First-principles data

compound, symmetry, system, theory, remark, result
(01-12)-oriented ferric molybdate surface, #148, slab: large, "learned potential, on a structure that it relaxed and DFT didn't", -, "E_ads of OH (MLIP energy and geometry, no DFT relaxation) 2.04 eV"
Hg3Te2Se, #44, -, r2SCAN+rVV10, -, ρ_calc 7.91 g/cc; E_hull (compound itself excluded from the hull) 14 meV per atom; cohesion energy 1.83 eV per atom; Fermi-level density of states 0.01 per eV per atom
AgInSnSe2S2, #74, neutral silver-site vacancy, DFT-r2SCAN, -, change in total cell magnetization due to one vacancy 0.00 μB
Cu3S2, #160, -, DFT-PBEsol, -, average volume per atom 15 A^3/atom
(101)-oriented CNS2F5 surface, #2, -, r2SCAN+rVV10, -, surface energy per unit area 0.1 J/m^2
TiNbCoNiSi2, Pmc21, "(010) surface, no spin", DFT-r2SCAN, -, work function 3.8 eV
La4Ti3O12, #14, -, DFT-r2SCAN, -, bulk modulus B0 103 GPa
YSnF7, #4, -, "r2SCAN+rVV10, without spin-orbit coupling, over all directions", -, effective mass of electrons 0.83 m_e
AlSi2C2N, #36, -, r2SCAN+rVV10, -, modulus of rigidity (G) 170 GPa; Young's modulus E 405 GPa
Ta4GaC2, #63, -, DFT-r2SCAN, -, ΔEf -0.6 eV per atom
(10-11)-oriented LaAg3AlTa3O12 surface, #167, -, DFT-r2SCAN, -, surface energy per unit area 1.1 J/m^2
CsRbC2O4, #14, -, DFT-HSE06, -, calculated Eg 6.0 eV
LiNi2Si, #225, -, DFT-r2SCAN, -, ΔEf -0.5 eV per atom
ScFe6Sn5Ge, #187, -, DFT-r2SCAN, -, ΔEf -0.1 eV per atom
B2SO6, #87, -, r2SCAN+rVV10, -, net magnetization 0.0 Bohr magnetons per atom
Sc2PtGe6, #65, -, DFT-r2SCAN, -, modulus of rigidity (G) 51 GPa; Young's modulus E 129 GPa
Au2In3Sn, #224, -, DFT-r2SCAN, -, bulk modulus B0 71 GPa
iron monoaluminide, #123, -, DFT-r2SCAN, -, "majority-minus-minority spin polarisation of the current 0.00 %; lowest intraband plasma frequency over all polarization directions 4.58 eV; largest principal plasma frequency 4.96 eV; ρλ 10.6 10⁻¹⁶ Ω m²; resistivity × electron MFP, best axis 9.6 10⁻¹⁶ Ω m²; highest ρλ among the transport axes 11.1 10⁻¹⁶ Ω m²"
MgThGe3O9, R-3, "neutral O vacancy, O-rich", DFT-r2SCAN, -, energy of formation 5.2 eV
LaFe4Au3O12, #204, -, r2SCAN+U, -, bulk modulus B0 202 GPa
Cs2LaSb4O12Cl, R-3, -, r2SCAN+rVV10, -, average volume per atom 19 A^3/atom
Tm16BiTe26, #12, -, r2SCAN+rVV10, 4f levels left out, calculated Eg 0.0 eV
CsPd15B2S2, #5, -, DFT-r2SCAN, -, average volume per atom 18 A^3/atom
V2Tc2Si, #139, -, DFT-r2SCAN, -, calculated Eg 0.0 eV
CsScSe2, #194, -, DFT-HSE06, -, "calculated smallest direct band-gap energy Eg,dir 3.03 eV; bandgap calculated with spin–orbit coupling (SOC) 2.13 eV; ρ_calc 4.78 g/cc; E_hull (compound itself excluded from the hull) -5 meV per atom"
cesium tungstate, #62, -, r2SCAN+rVV10, -, average volume per atom 23 A^3/atom
(20-3)-oriented Mg6RhSn10SbO30 surface, #8, -, DFT-r2SCAN, may be polar, surface energy per unit area 1.3 J/m^2
(10-11)-oriented Cr(HF2)3 surface, #148, -, r2SCAN+U+rVV10, may be polar, surface energy per unit area 0.9 J/m^2
Li2CaTiO4, #31, -, DFT-r2SCAN, -, ΔEf -2.9 eV per atom
Ta3MoNi2N, Fd-3m, "(211) surface, no spin", DFT-r2SCAN, -, surface energy per unit area 3.0 J/m^2
TlNi2GeO3(AsO4), #148, -, r2SCAN+U+rVV10, -, ΔEf -1.5 eV per atom
AlB2-type uranium diboride, -, -, DFT-PBEsol, -, net magnetization 0.0 Bohr magnetons per atom